Calculated properties

We ran r2SCAN on ZnGa2Te2Se2 (P1, triclinic) and found that its NLO coefficient d_powder is 56.8 pm/V, its max. d_SHG (all polarizations parallel) is 98.3 pm/V and its Miller's delta is 0.163 pm/V.

We ran r2SCAN on MgHgCd2Se4 (I-42m, tetragonal) and found that its NLO coefficient d_powder is 32.4 pm/V, its max. d_SHG (all polarizations parallel) is 44.2 pm/V and its Miller's delta is 0.195 pm/V.